Calculated properties

Formula; Space group; Case; Method; Result; experimental value
Li2S; No. 194; -; HSE06+D3; formation energy -1.4 eV per atom; Li2S (Fm-3m): formation enthalpy -441.4 kJ/mol (298.15 K)
RuAs4; No. 14; carriers: holes, per-atom: 0.1; r2SCAN meta-GGA; "superconducting Tc at 0.1 holes/atom (r2SCAN) 5.2 K; r2SCAN superconducting transition temperature from anisotropic theory with 0.1 holes per atom 5.0 K; electron-phonon coupling strength calculated with r2SCAN at a hole concentration of 0.1 per atom 0.69; logarithmic average phonon frequency ω_log at 0.1 holes per atom in r2SCAN 14.4 meV"; -
SnGe7Te8 (11-20) surface; No. 160; -; r2SCAN+rVV10; E_surf 0.5 J m⁻²; -
WAlSi; No. 151; -; r2SCAN meta-GGA; "ρ_calc 9.33 g/cm³; energy relative to competing phases -1 meV atom⁻¹; DOS at the Fermi level 0.49 per eV per atom"; -
PbBi3; No. 166; -; r2SCAN+rVV10; volume 34 Å³/atom; -
Ba2AuP; No. 63; -; perturbation theory (r2SCAN); electronic relative permittivity εel provided to AMSET 14.4; -
Ti2Ge2N5; No. 164; -; r2SCAN meta-GGA; volume 11 Å³/atom; -
Li2InIrS4; R-3m; -; r2SCANh; magnetic moment 0.0 μB per atom; -